Computed values

V2MoS6 in C2/m, sheet, 2 layers by HSE12s → workfunction 5.8 eV
TaNiGe in Pnma, No. 62, (100)-oriented surface, 12.4 Å thick film by DFT-LDA → workfunction 4.9 eV
Mg5Sc3 in I4/mmm, No. 139, (100)-oriented surface, 7.5 Å thick film by GGA-PBEsol → workfunction 3.8 eV
BaPbI, neutral point defect V_I in a sheet, 24-site supercell by SOGGA (remark: doubtful) → workfunction 3.8 eV
Sc2As in P-62m, No. 189, (10-10)-oriented surface, 6.3 Å thick film by r2SCAN+rVV10 → workfunction 3.6 eV
Fe3PtNi2 in P4/mmm, (110) surface, 5.5 Å film by DFT-LDA → workfunction 4.7 eV
ScIrGa in Pnma, No. 62, (100)-oriented surface, 9.5 Å thick film by GGA-PBEsol → workfunction 3.2 eV
TaCoAl2 in P4/mmm, No. 123, (110)-oriented surface, 6.0 Å thick film by DFT-LDA (remark: doubtful) → workfunction 4.4 eV
Sr4Sb2O in I4mm, No. 107, (100)-oriented surface, 12.3 Å thick film by AM05 → workfunction 2.1 eV
Ca3AgIn2 in P4/mmm, No. 123, (110)-oriented surface, 7.8 Å thick film by vdW-DF3-opt2 → workfunction 3.5 eV
In8Al, (100) slab, ≈10 Å thick, In → Pb substitution at the outermost In sites by HSE → workfunction 3.7 eV
PdAu2Al6 in Immm, No. 71, (001)-oriented surface, 12.6 Å thick film by optB86b-vdW → workfunction 4.7 eV
BaIn3Bi in I4mm, (100) surface, 7.3 Å film by DFT-LDA (remark: doubtful: the cells may differ in a second way, such as a distortion that only some of them made, so their differences needn't come from the stated change) → workfunction 3.8 eV
LaNiCu2 in R3m, No. 160, (11-20)-oriented surface, 6.2 Å thick film by GGA-PBEsol → workfunction 3.7 eV
In3Ga2Sn2 in C2/m, No. 12, (100)-oriented surface, 15.3 Å thick film by PBEsol+D3(BJ) → workfunction 4.0 eV
LaRhNiGa2 in P4/nmm, No. 129, (100)-oriented surface, 8.5 Å thick film by HISS → workfunction 3.8 eV
MgFe4Rh5 in P4/mmm, No. 123, (110)-oriented surface, 8.4 Å thick film by HSE → workfunction 4.5 eV
Sr2PdCuAs4, (110) film, about 8 Å thick (on the ordered crystal's own axes) by optB88-vdW → workfunction 3.9 eV
Y6C2N in C2/m, No. 12, (010)-oriented surface, 7.1 Å thick film by BEEF-vdW → workfunction 3.1 eV
PbZnSeTe, Tl substituting for Pb in a sheet, 1 in 9 by r²SCAN (remark: doubtful) → workfunction 5.7 eV
SiBiTe3, point defect Sn_Bi in a sheet, 25% Sn-doped by GGA-PBEsol → workfunction 4.8 eV
WNiSi, (001) film, about 10 Å thick (on the ordered crystal's own axes), with Ti for the outermost W by HSE → workfunction 4.1 eV
Hf2Ni4ZnIn, (10-10) slab, thickness ≈ 7 Å by GGA-PBEsol → workfunction 4.1 eV
Pd2NiTe2 in Ibam, No. 72, (010)-oriented surface, 22.5 Å thick film by HSE → workfunction 4.7 eV